| formula | system | method | remark | initial-state Ga 1s binding-energy shift (relative to its element's mean in the defect-free film) [eV] | initial-state Ga 1s binding-energy shift (relative to the same atom without the defect) [eV] |
|---|---|---|---|---|---|
| amorphous phase of InGaZnO₄ (270 K/ps quench) | Ga atom (bonded to 4 O; to 5 O without the defect; 3.88 Å from the defect) at interstitial H (charge -1; as H on metal; nearest metals Zn at 1.6 Å, In at 2.1 Å, Ga at 2.3 Å, Ga at 2.9 Å and Ga at 3.0 Å) | r2SCAN | not checked against measurements; a learned potential made the glass; usually not the lowest form at this charge; without the cell's charged background, about 0.2 eV higher per unit of positive charge; with the core hole its sign may differ | -0.35 | -0.01 |
| amorphous-phase Ga₂O₃ | Ga atom (neighbours O at 1.83, 1.84 and 1.87 Å; H at 1.57 Å; nearest metal Ga at 2.87 Å; 1.57 Å from the defect) at interstitial H (charge -1; as H on metal; nearest metals Ga at 1.6 Å, Ga at 1.9 Å, Ga at 2.8 Å, Ga at 2.9 Å and Ga at 2.9 Å) | r2SCAN | not checked against measurements; a learned potential made the glass; usually not the lowest form at this charge; without the cell's charged background, about 0.2 eV higher per unit of positive charge; with the core hole its sign may differ | 0.09 | -0.18 |
| a-InGaZnO (In:Ga:Zn = 1:3:2) | Ga atom (bonded to 4 O; to 5 O without the defect; 2.33 Å from the defect) at an O vacancy holding one H (charge +1; as H on metal; the missing O was bonded to 3 Ga and 1 Zn; nearest metals Ga at 1.8 Å, Ga at 2.2 Å, Ga at 2.3 Å, Zn at 2.3 Å and Ga at 2.9 Å) | r2SCAN | not checked against measurements; a learned potential made the glass; without the cell's charged background, about 0.2 eV higher per unit of positive charge; with the core hole its sign may differ | 0.36 | 0.35 |